DFT results

CaYMg14 (P-6m2) | r²SCAN | n(Y 4d) per atom summed over filled states: 3.1 | occupied Y 4d band center relative to the Fermi level: -1.17 eV
Y4TeSe2S (P2/m) | r²SCAN | n(Y 4d) per atom summed over filled states: 2.2 | n(Te 5s) per atom summed over filled states: 1.6 | occupied Te 5s band center relative to the Fermi level: -12.99 eV | n(Te 5p) per atom summed over filled states: 4.5 | occupied Te 5p band center relative to the Fermi level: -4.55 eV | n(Se 4p) per atom summed over filled states: 4.6